Computed values

MACE-MPA-0 (machine-learned potential) predicts that CuAlSTe [P1, no. 1] has a bulk elastic modulus of 54 GPa.

PET-OMAD-S (machine-learned potential) gives Cd2HgS3 [P3m1, no. 156] a bulk elastic modulus of 60 GPa.

PET-OMat-S (machine-learned potential) predicts that ZrTiFe2Ir2Si2 [P-4m2] has a bulk elastic modulus of 226 GPa.

DFT-r2SCAN predicts that BiNbO4 [I41/amd, no. 141] has a bulk elastic modulus of 125 GPa.